According to GGA-PBE, the NbPS(001) surface in Immm (18.0 Å thick film) has a specific surface energy of 1.2 J/m2.